Q: What does AM05 give for BiSbO4 (I41/a)?
A: The electron effective mass is 0.76 electron masses.

Q: What does DFT (PBEsol) give for triclinic Ag2B2SeS3 (P1, No. 1)?
A: The electron effective mass is 0.67 electron masses.

Q: What does HISS give for rhombohedral Ga2AlB2Sb5 (R3m, No. 160)?
A: The electron effective mass is 0.20 electron masses.

Q: What does TASK give for SrCaAuSb (F-43m) (remark: doubtful)?
A: The electron effective mass is 0.20 electron masses.

Q: What does DFT (PBEsol) give for rhombohedral Cs3AuC4N4 (R3c, No. 161)?
A: The electron effective mass is 3.07 electron masses.

Task: estimate the DFT (PBEsol) result for trigonal Mg2CdZnO4 (P3m1, No. 156).
Answer: electron effective mass 0.23 electron masses

Task: estimate the DFT-LDA result for monoclinic InAlBP3 (Cm, No. 8).
Answer: electron effective mass 0.34 electron masses

Q: What does PBEsol+D3 give for rhombohedral CsKBrI (R3m, No. 160)?
A: The electron effective mass is 0.33 electron masses.

Task: estimate the HSE06 hybrid DFT result for cubic RbKNaP (F-43m, No. 216).
Answer: electron effective mass 0.16 electron masses

Task: estimate the r2SCAN meta-GGA result for rhombohedral strontium zinc oxide (R-3m, No. 166).
Answer: electron effective mass 0.29 electron masses

Task: estimate the OFR2 result for monoclinic BaZrSiO5 (C2/c, No. 15).
Answer: electron effective mass 1.10 electron masses

Task: estimate the r2SCAN+rVV10 result for cubic LiHfPtTl (F-43m, No. 216).
Answer: electron effective mass 1.26 electron masses

Q: What does optPBE-vdW give for cubic Ba4Po3Te (Pm-3m, No. 221)?
A: The electron effective mass is 0.38 electron masses.

Task: estimate the rev-vdW-DF2 result for hexagonal LaTeCl (P6_3mc, No. 186) (remark: doubtful).
Answer: electron effective mass 1.38 electron masses

Q: What does WC give for rhombohedral SrLaNS (R3m, No. 160)?
A: The electron effective mass is 0.57 electron masses.

Q: What does DFT-LDA give for cubic KNa2As (Fm-3m, No. 225)?
A: The electron effective mass is 0.08 electron masses.

Task: estimate the HSE06 hybrid DFT result for rhombohedral In4Ga3P3As4 (R3m, No. 160).
Answer: electron effective mass 0.06 electron masses

Task: estimate the WC result for tetragonal RbMgH2F (P4/mmm, No. 123).
Answer: electron effective mass 0.37 electron masses

Task: estimate the r2SCAN meta-GGA result for trigonal Mg2Al2S3Te2 (P-3m1, No. 164).
Answer: electron effective mass 0.34 electron masses

Task: estimate the r2SCAN meta-GGA result for orthorhombic Ag2ZnSiS2Se2 (Fmm2, No. 42).
Answer: electron effective mass 0.17 electron masses

Q: What does r2SCAN meta-GGA give for monoclinic Ba4NaCuO6 (C2/m, No. 12) (remark: doubtful)?
A: The electron effective mass is 4.85 electron masses.

Q: What does r2SCAN meta-GGA give for monoclinic KNa2POS3 (Cm, No. 8) (remark: doubtful)?
A: The electron effective mass is 1.57 electron masses.

Q: What does DFT (PBEsol) give for monoclinic Al3GaSnSb2Te (Cm, No. 8)?
A: The electron effective mass is 0.14 electron masses.

Task: estimate the DFT-LDA result for trigonal Sc3LuO6 (P3m1, No. 156).
Answer: electron effective mass 1.06 electron masses

Task: estimate the WC result for K2Al2SeS3 (P1).
Answer: electron effective mass 0.35 electron masses

Q: What does r2SCAN+D3(BJ)-ATM give for monoclinic TlGaCl2F4 (C2/m, No. 12)?
A: The electron effective mass is 0.65 electron masses.

Task: estimate the SCAN+rVV10 result for rhombohedral In4AlP3As2 (R3m, No. 160).
Answer: electron effective mass 0.06 electron masses

Q: What does AM05 give for Sr2BiInS5 (Cmc21)?
A: The electron effective mass is 0.29 electron masses.

Task: estimate the r2SCAN+D3(BJ) result for Hf2Zr2S3Se5 (P3m1).
Answer: electron effective mass 0.52 electron masses

Task: estimate the mBEEF result for monoclinic AlGa3P2Bi2 (C2, No. 5) (remark: doubtful: the gap is so narrow that the bands may be inverted).
Answer: electron effective mass 0.03 electron masses

Task: estimate the r2SCAN meta-GGA result for orthorhombic MgGeAsP (I2_12_12_1, No. 24).
Answer: electron effective mass 0.40 electron masses

Q: What does DFT-LDA give for tetragonal calcium disulfide (I4/mcm, No. 140)?
A: The electron effective mass is 0.58 electron masses.